DFT results

We ran WC on the (100) surface of Pb4SnSe2Te3 (I4mm) (4.4 Å film) (remark: doubtful: it includes the strain energy of another functional's geometry) and found that its γ_surf is 0.30 J m-2.